Calculated properties

vacant Si site near the SiO2/4H-SiC interface, SiO2 on both polar faces, within the 4H-SiC layer, 1.3 Å from its C-polar (000-1) face adjoining SiO2 at interface 2, site bonded to 4 C by HISS (remark: one site in one model; the defect moves or rebonds away from this site; the same calculation in HSE06 missed its lab check) → effective correlation energy U (charge +1) 1.75 eV, effective correlation energy U (charge 0) -0.29 eV, effective correlation energy U (charge -1) 1.17 eV
CH3Cl* → CH3* + Cl* on the Si-terminated tetragonal WSi2(112) surface by harmonic transition-state theory on RPBE//rev-vdW-DF2 → log10 of the forward rate constant in s⁻¹ (200 °C) 4.7, log10 of the forward rate constant in s⁻¹ (300 °C) 6.0, log10 of the forward rate constant in s⁻¹ (400 °C) 6.8, log10 of the backward rate constant in s⁻¹ (300 °C, per site at unit coverages) -14.7, log10 of the reaction probability per collision from the gas (300 °C) -9.4
acetylacetone (enol) adsorbed on bare monoclinic ZrO2(-111), coverage 0.75 per nm², intact by r2SCAN+rVV10 (remark: at best metastable, as a reacted form is lower in r2SCAN+rVV10) → adsorption energy (negative if bound) -1.70 eV
gas-phase reaction NbH(NMe2)4 → Nb(NMe2)3 + HNMe2 by CCSD(T)//PBE0-D3(BJ) (remark: not checked against measurements) → reaction enthalpy at 298 K 179.8 kJ/mol
gas-phase dissociation Sb(SiMe3)3⁺ → Sb(SiMe3)2⁺ + SiMe3 by ωB97M-V//ωB97X-D3(BJ) (remark: not checked against measurements; a ground state's spin is unsure) → dissociation energy at 0 K 3.25 eV
Si(110):H, one H on each top Si atom, after substituting Br for 7.2 H per nm², removal of one surface atom as SiBr4(g), surface unit cell of 1.25 nm² by RPBE//r2SCAN+rVV10 (remark: not checked against measurements; a rebuilt layer, which a real surface needn't reach; an upper bound) → removal energy (at the easiest site found, with any ligands taken from the surface) 3.07 eV
Al3V [No. 139], V randomly substituted for Al, D022 structure, 6.2 per 100 lattice sites, or 8% of the Al sites, begun with parallel moments, atoms at rest, averaged over directions, two spin channels in parallel by r2SCAN + Kubo-Greenwood on PBEsol geometries (remark: not checked against measurements; spin mixing could raise it; unreliable and perhaps mostly an artifact, as the method gives even the perfect crystal a sizable resistivity; the host has few or slow carriers, so it may be off severalfold; some moments ended antiparallel, which may not be the lowest order; this functional tends to overestimate metals' moments) → residual resistivity 406 μΩ cm, residual resistivity per defect concentration 65 μΩ cm per % of sites
SeCl2 + O⁻ channel of DEA to gaseous SeOCl2 by ωB97M-V//ωB97X-D3(BJ) (remark: not checked against measurements) → thermochemical threshold energy at 0 K 2.07 eV
hydroxylated m-HfO2(001) with 7.6 bridging OH groups per nm², reaction O-Hf(NEtMe)3* + H2O → O-Hf(NEtMe)2(OH)* + HNEtMe (co-reactant's ligand exchange; following O-H* + Hf(NEtMe)4 → O-Hf(NEtMe)3* + HNEtMe; the grafted Hf is bonded to two O and one OH of the surface), surface cell area 1.06 nm² by transition-state theory on ωB97M-V//r2SCAN+rVV10 (remark: r2SCAN+rVV10 missed its lab check on barriers; a higher saddle may lie on the way; the barrier may be largely the molecule's release from another site) → log10 of the rate of crossing the barrier in s⁻¹ (from the gas at 1 Torr, per free site, 200 °C) 2.2, log10 of the rate of crossing the barrier in s⁻¹ (from the gas at 1 Torr, per free site, 300 °C) 2.2, log10 of the rate of crossing the barrier in s⁻¹ (from the gas at 1 Torr, per free site, 400 °C) 2.1, log10 of the rate constant of crossing the barrier in s⁻¹ (from the adsorbed state, 100 °C) 1.0, log10 of the rate constant of crossing the barrier in s⁻¹ (from the adsorbed state, 200 °C) 3.5, log10 of the rate constant of crossing the barrier in s⁻¹ (from the adsorbed state, 300 °C) 5.1
OH-covered a-InGaZnO4 with 6.9 OH nm⁻², reaction O-AlMeCl* + H2O → O-AlCl(OH)* + CH4 (co-reactant's ligand exchange; following O-H* + AlMe2Cl → O-AlMeCl* + CH4; the grafted Al is bonded to one O and one OH of the surface), surface cell area 1.16 nm² by ωB97M-V//r2SCAN+rVV10 (remark: not checked against measurements; one patch of a glass that a learned potential made; other bonds change too) → reaction energy (from the separated reactants to the separated products) -1.45 eV, reaction energy (from the separated reactants to the adsorbed products, before desorption) -1.73 eV, desorption energy of the gaseous product 0.28 eV
2H-AlN, interstitial C (C_i), net magnetization 0 μB (q = +4), 1 μB (q = +3) by HISS (remark: one charge is never the lowest (negative U); the same atoms are lower as another defect; an unsure charge correction; such barriers missed their lab check, and real ones can be far lower) → Marcus capture barrier (electron capture at charge +4) 2.05 eV, classical capture barrier from the configuration-coordinate curves (hole capture at charge +3) 0.00 eV, Marcus capture barrier (hole capture at charge +3) 0.01 eV
gaseous hexafluoroacetylacetone (enol) (Hhfac), C atom (bonded to 3 F and C; C-F 1.34 Å, C-C 1.52 Å), isolated, in vacuum by r2SCAN ΔSCF on r2SCAN+rVV10 geometries → core-level C 1s binding energy (from the vacuum level, calibrated to one measured line) 299.11 eV, core-level C 1s binding-energy shift (relative to C bonded to 4 H in gaseous CH4) 8.27 eV, initial-state part of the C 1s shift (relative to C bonded to 4 H in gaseous CH4) 8.48 eV, final-state (screening) part of the C 1s shift (relative to C bonded to 4 H in gaseous CH4) -0.21 eV
amorphous oxide with a metal composition of In:Ga:Zn = 4:2:3, O atom (neighbours In at 2.10 Å (which has 5 O), In at 2.15 Å (5 O), In at 2.21 Å (5 O), In at 2.52 Å (6 O); 2.56 Å from the defect) at an O vacancy (charge 0; the missing O was bonded to 3 In; nearest metals In at 1.5 Å, In at 2.1 Å, In at 2.5 Å, Zn at 2.8 Å and Zn at 3.3 Å) by LAK on r2SCAN geometries (remark: such values missed their lab check; a learned potential made the glass) → quadrupole coupling C_Q of ¹⁷O -2.52 MHz, field-gradient asymmetry η 0.79
otherwise clean Si(001)-2×1 with one Ge atom occupying the closest equivalent top site that is not bonded to the site, reaction SiH2Cl* → SiHCl* + H* (decomposition of an adsorbed fragment; the group's H moves to a surface Si atom that is three or more bonds from its site, and its Si atom bonds to a surface Ge atom that is two bonds from its site) at the two atoms of one dimer (Si-SiH2Cl and Si-Cl), surface cell area 2.36 nm² by r2SCAN+rVV10 (remark: a bare dimer is flat rather than buckled in some state) → zero-point correction to the reaction energy 0.00 eV
AuAl [No. 11], substitutional Cl (Cl_Au) in the off-centre configuration, Au(2e) site, first neighbor Al at 2.59 Å, monoclinic β = 92° by PBEsol + defect scattering theory (remark: not checked against measurements) → residual resistivity in the dilute limit (averaged over directions) 21.9 μΩ cm per at.%
thermal ALD of Mo on Mo(110) from MoHCp(CO)3, then NH3, then H2, doses: 10 Pa for 2 s then 100 Pa for 10 s then 100 Pa for 10 s, with 5 s purges by a mean-field microkinetic model on RPBE//rev-vdW-DF2 (worse than guessing on published processes) (remark: this model missed its lab check; the model has no sink for the precursor's carbon, so any that stays limits growth; self-limited growth, with solid C favoured; the precursor alone deposits more if its residues can form a compound) → net Mo growth per cycle (300 °C) 0.91 atoms/nm²
Ta(N(CH3)2)4 adsorbed on N-terminated ε-TaN(10-11) by optB88-vdW//rev-vdW-DF2 (remark: the same calculation in rev-vdW-DF2 missed its lab check) → formation energy (against Ta(s), CH4(g), NH3(g) and H2(g)) 2.74 eV
elementary step cyclo[CH(SiI3)CHCHCHCH]* → c-C5H5* + SiI3* on the silicon-terminated tetragonal MoSi2(112) surface by harmonic transition-state theory on rev-vdW-DF2 (remark: this method missed its lab check on barriers; the surface itself rearranges) → log10 of the backward rate constant in s⁻¹ (300 °C, per site at unit coverages) 1.4
metal-ferroelectric-metal stack of (001)-oriented P4mm BaTiO3 and Pd(001) electrodes at zero bias, 16 cation planes thick, ending in TiO2 below and BaO above, fcc Pd strained to fit the film, abrupt single-domain model, polarized toward the top interface by r2SCAN+rVV10 (remark: not checked against measurements) → out-of-plane electric field in the film (negative if it opposes the polarization) 0.5 MV/cm
amorphous oxide with a metal composition of In:Ga:Zn = 5:1:6, In atom (neighbours O at 2.04, 2.06, 2.06 and 2.06 Å; nearest metal Zn at 3.08 Å; 2.31 Å from the defect) at an O vacancy (charge +2; the missing O was bonded to 2 In and 2 Zn; nearest metals In at 2.2 Å, Zn at 2.2 Å, Zn at 2.2 Å, In at 2.3 Å and Zn at 3.6 Å) by LAK ΔSCF on r2SCAN geometries (remark: not checked against measurements; a learned potential made the glass; includes a lasting rearrangement of the glass; without the cell's charged background, about 0.2 eV higher per unit of positive charge) → core-level In 3d binding-energy shift (relative to its element's mean in the defect-free film) -0.01 eV
atomic Cl adsorbed on Ni/Si-terminated NiSi(111) precovered with 1.9 acac per nm², 1.54 nm² cell, acac: acetylacetonate by optB88-vdW//rev-vdW-DF2 (remark: the same calculation in rev-vdW-DF2 missed its lab check on clean surfaces) → adsorption energy (negative if bound) -3.82 eV
polar orthorhombic (Pca21) HfO2 with V on 12.5% of the cation sites and N on 6.25% of the anion sites, cell relaxed to zero stress, single Hf28V4O60N4 SQS, lowest-energy polarization inversion path found with no imposed uniformity, 32 f.u. by HSE06 on r2SCAN+rVV10 geometries → calculated band gap (at the transition state) 3.30 eV
Br⁻ formation from gaseous IrBr3 by electron-induced ion-pair dissociation, leaving IrBr2⁺ by r2SCAN-D4//ωB97X-D3(BJ) (remark: not checked against measurements; a ground state's spin is unsure) → thermochemical threshold energy at 0 K 8.38 eV
Cl⁻ formation from gaseous FeOCl by electron-induced ion-pair dissociation, leaving FeO⁺ by CCSD(T)//ωB97X-D3(BJ) (remark: not checked against measurements; some of this molecule's thresholds have a large triples correction; a ground state's spin is unsure) → thermochemical threshold energy at 0 K 9.13 eV
RuCp2 adsorbed on Ru(10-15) by RPBE//rev-vdW-DF2 (remark: the same calculation in rev-vdW-DF2 missed its lab check; some starts fell apart, so it may be short-lived) → adsorption energy (negative if bound) -0.62 eV, formation energy (against Ru(s), CH4(g) and H2(g)) 12.38 eV
the gas-phase dissociative electron attachment e⁻ + MoHF → MoH⁻ + F by ωB97M-V//ωB97X-D3(BJ) (remark: not checked against measurements; a ground state's spin is unsure) → thermochemical threshold energy at 0 K 4.56 eV
SiH3 adsorbed on the clean Si-Co-Si-terminated CoSi2(111) surface, intact molecule, surface coverage 0.91 nm^-2 by r2SCAN+rVV10 → shortest bond from adsorbate Si to surface Si 2.45 Å, shortest bond from adsorbate Si to surface Co 2.22 Å, shortest bond from adsorbate H to surface Si 1.66 Å, largest change in Si-H bond length on adsorption 0.223 Å
hydrogenated amorphous silicon, with 10% H (modelled as H12Si108), one N2 molecule, at one cell's lowest site, centred 2.48 Å from the nearest atom of the undisturbed glass, closest contact N to H 2.52 Å by rev-vdW-DF2 on r2SCAN+rVV10 geometries (remark: not checked against measurements; a learned potential made the glass; for the intact gas, which may also react with the glass) → solution energy (from the free gas, negative if bound) -0.15 eV
Kr + Tl system (two neutral atoms in free space), pair potential normalized to the Coulomb repulsion of the bare nuclei, lowest electronic state obtained by scalar-relativistic r2SCAN (remark: not checked against measurements) → screening function (0.8 Å apart) 0.0127, screening function (0.9 Å apart) 0.00887, screening function (1 Å apart) 0.00623
gaseous IrCp(C2H4)(CO)⁻, doublet, anion of: carbonyl(cyclopentadienyl)(ethylene)iridium by ωB97X-D3(BJ) (remark: the ion is at best metastable) → zero-point energy 3.939 eV
Ge2Si≡Si• center near the interface of HfO2/SiO2 with Si0.75Ge0.25(001) coherently strained to Si, 0.6 Å into the Si0.75Ge0.25 from interface 4, the lower (001) face of Si0.75Ge0.25 against SiO2, total charge 0, reaction: Si-H + H′2 → Si-H′ + HH′ by r2SCAN+rVV10 + transition-state theory with a kT/h prefactor (remark: one path at one site in one model; the same calculation in HSE06 missed its lab check) → log10 of the zero-point-corrected forward rate per second (at 125 °C) -19.7, log10 of the zero-point-corrected forward rate per second (at 400 °C) -6.2, log10 of the zero-point-corrected reverse rate per second (at 125 °C) -19.7, log10 of the zero-point-corrected reverse rate per second (at 400 °C) -6.2
gaseous Si2Me6, name: hexamethyldisilane by ωB97M-V without VV10//ωB97X-D3(BJ) (remark: not checked against measurements) → mean static electronic polarizability 19.6 Å³